When an O atom (bonded to 2 In and 2 Ga; 2.67 Å from the defect) at an O vacancy holding one H (charge -1; as H on metal; the missing O was bonded to 1 In, 1 Ga and 1 Zn; nearest metals In at 1.9 Å, Ga at 2.1 Å, Zn at 2.1 Å, Ga at 2.8 Å and Ga at 3.2 Å) in glassy InGaZnO₄ is calculated with LAK on r2SCAN geometries (remark: such values missed their lab check; a learned potential made the glass; it may ionize in a larger cell; metals trap two of the electrons, and in HSE06 such forms are almost never as stable as charge +1), the quadrupole coupling C_Q of ¹⁷O is 2.41 MHz.
We ran transition-state theory on HSE06-D3(BJ)//r2SCAN+rVV10 on the reaction O-H* + SiH4 → O-SiH3* + H2 on amorphous SiO₂ film surface with an areal OH density of 4.1/nm² (1.45 nm² supercell, gas pressure 10 Pa) (remark: r2SCAN+rVV10 missed its lab check on sticking probabilities; one patch of a glass that a learned potential made; the slab has a lower form) and found that its Arrhenius activation energy of the reaction from the adsorbed state (250 °C) is 1.46 eV, its log10 of the rate constant of the reaction from the adsorbed state in s⁻¹ (250 °C) is -3.4, its log10 of the reverse rate constant in s⁻¹ (250 °C) is -11.2 and its log10 of the reaction probability per collision (250 °C) is -14.7.
When the H-transfer step from adsorbed CH₃C(C)CH to the Ru(101̄5) surface, CH₃C(C)CH* → CH₂C(C)CH* + H* is calculated with harmonic transition-state theory on RPBE//rev-vdW-DF2, the log10 of the forward rate constant in s⁻¹ (200 °C) is 3.8, the log10 of the forward rate constant in s⁻¹ (300 °C) is 5.3, the log10 of the forward rate constant in s⁻¹ (400 °C) is 6.4 and the log10 of the backward rate constant in s⁻¹ (300 °C, per site at unit coverages) is 8.2.
We ran r2SCAN on r2SCAN+rVV10 geometries on the reaction Si-H + HCl → Si-Cl + H2 of one molecule with one Si-H bond in hydrogenated amorphous silicon carbonitride (SiCN:H) with 39% H (modelled as Si36N22C28H54) (at one 1.5 Å bond picked as typical, with the attacked Si bonded to 1 H, 1 N and 2 C, and the leaving H to 1 Si) (remark: the same calculation in r2SCAN+rVV10 missed its lab check on reaction energies; the glass is a bond-switching model) and found that its reaction energy (from the free gas and the empty glass, with the by-product removed to the gas, negative if favourable) is -0.91 eV.